DFT results

clean (0001) surface of ruthenium, reaction Ru(tmm)(CO)3 → C7H5O3Ru* + H* (by C-H scission; Ru(tmm)(CO)3 = tricarbonyl(trimethylenemethane)ruthenium) at a full inhibitor layer of benzenethiol (bound by PhSH → C6H5S* + ½ H2; 1.9 per nm²), supercell area of 1.57 nm²
functional: r²SCAN+rVV10
remark: the inhibitors move aside, over an unknown barrier
reacting C-H distance at the transition state: 1.50 Å
reacting H-Ru distance at the transition state: 1.66 Å
reacting C-Ru distance at the transition state: 2.14 Å

bare W(110), reaction ZrCp(NMe2)3 → C11H22N3Zr* + H* (by C-H scission; ZrCp(NMe2)3 = (cyclopentadienyl)tris(dimethylamido)zirconium) at a full inhibitor layer of aniline (bound by aniline → C6H6N* + ½ H2; 2.7 per nm²), less one molecule per cell,, 1.48 nm² cell
functional: r²SCAN+rVV10
reacting C-H distance at the transition state: 1.57 Å
reacting H-W distance at the transition state: 2.22 Å
reacting C-W distance at the transition state: 2.37 Å

clean (100) surface of copper, reaction Hf(NMe2)4 → C8H23HfN4* + H* (by C-H scission; Hf(NMe2)4 = tetrakis(dimethylamido)hafnium) at a full inhibitor layer of butanethiol (bound by BuSH → C4H9S* + ½ H2; 5.9 per nm²), less one molecule per cell,, supercell area of 1.01 nm²
functional: r²SCAN+rVV10
remark: the reference layer relaxed to a lower form
reacting C-H distance at the transition state: 2.27 Å
reacting H-Cu distance at the transition state: 1.61 Å
reacting C-Cu distance at the transition state: 3.73 Å